Simulation summary

Q: What does r2SCAN give for CdAlBiTe (cadmium aluminum bismuth telluride) (R3m, no. 160)?
A: The lowest optical phonon at the zone centre (negative if imaginary) is 32.45 cm⁻¹, the mean lattice thermal conductivity at 300 K is 7.070 W/(m K), the lattice thermal conductivity across the c axis at 300 K is 7.264 W/(m K), the lattice thermal conductivity along the c axis at 300 K is 6.683 W/(m K) and the mean lattice thermal conductivity at 300 K with a single isotope of each element is 7.175 W/(m K).

Q: What does r2SCAN give for OPdRb₂Se (Imm2, no. 44)?
A: The lowest optical phonon at the zone centre (negative if imaginary) is 50.54 cm⁻¹.

Q: What does MACE-MPA-0 (machine-learned potential) give for the Pt-Cd-Al compound Pt₂CdAl (P4/mmm, no. 123)?
A: The lowest optical phonon at the zone centre (negative if imaginary) is 60.36 cm⁻¹.

Q: What does PBEsol give for Na2NiZnO4 (P2/m) (+2.4% uniaxial strain along [100])?
A: The lowest optical phonon at the zone centre (negative if imaginary) is 108.8 cm⁻¹.